Computed values

bare Ir(111), surface Ir atom (bonded to 9 Ir, and to W of the adsorbate; level with the adsorbate-free surface's top heavy atom) beside reacted WCl6 (split into Cl5W (on Ir) and Cl (on Ir)), coverage 0.98 per nm²; r2SCAN ΔSCF on r2SCAN+rVV10 geometries (remark: its lab check passed, but had no case like this; other products may be lower); Ir 4f7/2 binding energy (referenced to the Fermi level, calibrated to one measured line) 60.57 eV; Ir 4f7/2 binding energy shift relative to the substrate peak -0.24 eV; Ir 4f7/2 initial-state shift vs. the substrate line -0.39 eV; ΔBE_final(Ir 4f7/2) vs. substrate peak 0.15 eV